Computed values

When a substrate-free Hf0.5Zr0.5O2 film with a thickness of 6 cation layers, cut parallel to the (010) plane of the polar Pca21 crystal (polar axis c, Hf and Zr in alternate planes, with 1 HCl taken up on each face per 27 Å² cell) is calculated with LDA on r2SCAN+rVV10 geometries (remark: not checked against measurements), the γ_surf (mean of both faces, relative to the crystal and free HCl at 0 K) is 0.61 J/m^2, the total energy referenced to the bulk monoclinic (P21/c) crystal and isolated HCl molecules at T = 0 K is 212.1 meV per cation, the ΔE_bulk of the parent phase relative to the m-phase (P21/c) is 43.3 meV per cation and the E_ads per HCl on the clean slab (negative if exothermic) is -2.343 eV.
We ran one-shot HSE06 on r2SCAN+rVV10 orbitals and geometries on a free-standing (011) film of 8 cation layers cut from monoclinic (P21/c) HfO2 (at +3% biaxial strain, bare) (remark: not checked against measurements) and found that its γ_surf (mean of both faces, relative to the equally strained crystal) is 1.47 J/m^2, its excess energy over the strain-free bulk monoclinic polymorph (P21/c) is 504.4 meV per cation and its ΔE_bulk of the parent crystal at the same strain vs. the strain-free m-phase (P21/c) is 51.1 meV per cation.
We ran r2SCAN on r2SCAN+rVV10 geometries on an unsupported 2-cation-layer ZrO2 (001) slab cleaved from the tetragonal P42/nmc phase (indexed on a 3.6 × 3.6 × 5.2 Å cell, bare) (remark: not checked against measurements) and found that its γ_surf (mean of both faces) is 1.29 J/m^2, its energy measured from that of the bulk P21/c monoclinic structure is 1120.1 meV per cation, its ΔE_bulk of the parent phase relative to the m-phase (P21/c) is 79.8 meV per cation and its absolute vacuum-level difference between the two surfaces is 0.00 eV.